First-principles data

formula, symmetry, case, theory, remark, result
tetragonal VWIr₂, "P4/mmm, tetragonal", "neutral He interstitial defect (Heᵢ), 32-atom host supercell, chemical potentials taken from the elemental phases", PET-OMAD-S (machine-learned potential), -, defect formation energy 5.1 eV
orthorhombic MgCd₃SeTe₃, "Amm2, orthorhombic", "Br replacing Se (Br_{Se}), sublattice concentration 1/4", r²SCAN, -, lattice constant a 4.604 Å; lattice constant b 9.133 Å; lattice constant c 12.90 Å; mean distance from the doped site to its 4 nearest neighbours 2.948 Å; change in volume per atom 2.138 %
monoclinic Mo₂VSe₆, "Cm, monoclinic", -, HSE06, doubtful, calculated band gap 0.5 eV
Hf2Sn, I4/mcm, -, r²SCAN, doubtful, density of states within about 0.2 eV of the Fermi level 0.309 states/eV per atom
orthorhombic BaPd₄B, "Pnma, orthorhombic", -, r²SCAN, -, lattice constant a 6.141 Å; lattice constant b 5.639 Å; lattice constant c 12.06 Å; density 9.123 g/cm³; mean distance to the nearest neighbour 2.294 Å; shortest distance between two atoms 2.087 Å
Ca4Al5NiO13, P1, far pair, r²SCAN, -, net spin moment of the cell 6 μB; largest spin moment on one atom 1.972 μB
trigonal Cd₅ZnS₅Te, "P3m1, trigonal", "Hg replacing Cd (Hg_{Cd}) (site 3 of 5), sublattice concentration 1/20", r²SCAN, -, lattice constant a 4.173 Å; lattice constant c 20.61 Å; mean distance from the doped site to its 4 nearest neighbours 2.567 Å; change in volume per atom 0.092 %
tetragonal Zr₅Fe₄Rh, "P4/mmm, tetragonal", "(110) surface, 6.7 Å thick", r²SCAN, -, calculated band gap 0.0 eV
monoclinic VW₃Cr₂B₄, "C2, monoclinic", "neutral W-site vacancy (v_{W}) (site 1 of 2), 30-atom supercell", r²SCAN, -, mean outward shift of the defect site's first shell of neighbours -0.053 Å; largest shift of a host atom 0.060 Å
orthorhombic Ti₃Mn₅In, "Imm2, orthorhombic", -, vdW-DF-cx, -, density of states within about 0.4 eV of the Fermi level 0.935 states/eV per atom
Ta2W2S7Te, P3m1, "Nb substituting for W (next to 3 S and 3 Te), 1 in 8", HSE06+D3(BJ), "doubtful: the cells may differ in a second way, such as a distortion that only some of them made, so their differences needn't come from the stated change", density of states within about 0.4 eV of the Fermi level 0.380 states/eV per atom
hexagonal Sc₃PdAl₃Si₂, "P6̄2m, hexagonal", "(101̄0) surface, 17.1 Å thick", PBEsol, -, calculated band gap 0.0 eV
orthorhombic MnFe₂Ni₃, "Amm2, orthorhombic", "(110) surface, 7.4 Å thick", PBEsol, -, work function 4.3 eV
cubic SrYIr₄, "F4̄3m, cubic", "neutral Y-on-Ir antisite defect (Y_{Ir}), 24-atom supercell", r2SCAN+D3(BJ)+SOC, -, density of states within about 0.4 eV of the Fermi level 0.703 states/eV per atom
trigonal Nb₄V₂Mo₃, "P3̄m1, trigonal", "(0001) surface, 16.3 Å thick", HSE06, -, calculated band gap 0.0 eV
Ti4AlC2S, P-6m2, "neutral Ti vacancy (site 1 of 2), 32-atom cell", OFR2, -, density of states within about 0.4 eV of the Fermi level 0.391 states/eV per atom